the body-centered cubic Li (100)/trigonal Ge2As2Te5 (0001) interface was studied in r2SCAN+rVV10 with HSE06 band edges (remark: this method failed a lab check: a barrier's change between two metals on one substrate), where its electron Schottky barrier equals 0.10 eV and its hole Schottky barrier equals 0.35 eV. Within HSE06, interfacial arsenic impurity on silicon lattice sites, epitaxial CoSi2(111) on Si(111), type B (1.95 × 10¹⁴ atoms per square centimeter) (remark: an idealized interface; the same calculation in r2SCAN failed its lab check) is found to have a Schottky barrier height change for electrons relative to the clean interface of -0.31 eV. Within a dielectric-dependent hybrid + spin-orbit coupling, CaHf0.25Ti0.75O3/SrTiO3, (001) orientation, at the in-plane lattice constant of CaHf0.25Ti0.75O3 is found to have a valence band step from SrTiO3 to CaHf0.25Ti0.75O3 of -0.270 eV, a calculated band gap Eg of CaHf0.25Ti0.75O3 of 4.083 eV and a calculated band gap Eg of SrTiO3 of 3.536 eV. Within r2SCAN+rVV10 with HSE06 band edges, tetragonal PrOI (001) on a cubic ZnSe (110) substrate (remark: 4f levels left out) is found to have a valence band step from ZnSe to PrOI of -0.69 eV and a conduction band step from ZnSe to PrOI of 1.29 eV. AlAs0.4375Sb0.5625/In0.5625Ga0.4375As, (001) orientation, at the in-plane lattice constant of In0.6875Ga0.3125As was studied in HSE06 + spin-orbit coupling, where its conduction band step from AlAs0.4375Sb0.5625 to In0.5625Ga0.4375As equals -0.957 eV, its valence band step from In0.5625Ga0.4375As to AlAs0.4375Sb0.5625 equals -0.055 eV, its calculated band gap Eg of AlAs0.4375Sb0.5625 equals 1.511 eV and its calculated band gap Eg of In0.5625Ga0.4375As equals 0.499 eV. Within r2SCAN+rVV10, Au(111) on OsO2(101) (rutile structure) is found to have an interfacial work of separation of 1.23 J m⁻², a Wad (capped at 2γ_metal) of 1.23 J m⁻², an equilibrium wetting angle θeq of 90 degrees and an equilibrium interfacial distance d0 of 2.09 angstrom. ML GeSe/Ta (110) was studied in r2SCAN+rVV10 with HSE06 band edges (remark: the sheet didn't stay whole; this method failed a lab check: a barrier's change between two contacts, against spectra), where its electron Schottky barrier equals 1.127 eV and its hole Schottky barrier equals 0.743 eV. Within HSE06, Sb_Ge or Sb_Si at the Si0.5Ge0.5/Ge(001) heterointerface (1.55 × 10¹⁴ atoms per square centimeter) (remark: the alloy is an ordered stand-in) is found to have an impurity energy at the interface relative to the Ge interior of -0.12 eV, a segregation energy from bulk Si0.5Ge0.5 of 0.07 eV and a partitioning energy (bulk Si0.5Ge0.5 minus bulk Ge) of -0.19 eV. Within r2SCAN+rVV10 with HSE06 band edges, cubic NbRuSb (110) on a cubic MgRh2O4 (110) substrate is found to have a valence band step from MgRh2O4 to NbRuSb of 1.14 eV and a conduction band step from MgRh2O4 to NbRuSb of -0.99 eV. KNbO3/KTaO3, (001) orientation, at the in-plane lattice constant of KTaO3 was studied in a dielectric-dependent hybrid + spin-orbit coupling, where its valence band step from KTaO3 to KNbO3 equals 0.210 eV, its calculated band gap Eg of KNbO3 equals 2.902 eV and its calculated band gap Eg of KTaO3 equals 3.775 eV. Within r2SCAN, crystalline Nb3YN4 on amorphous HfSiO4 with 2 O/nm² between them (remark: a learned potential made the glass) is found to have a workfunction of the detached gate metal of 3.897 eV and a work of adhesion Wad for rigid separation of 2.360 J m⁻². the tetragonal CuInS2 (110)/mullite-type Bi2Al4O9 (010) interface was studied in r2SCAN+rVV10, where its interfacial work of separation equals 0.42 J m⁻², its closest atomic contact across the interface equals 2.11 angstrom and its interfacial dipole equals 1.32 eV.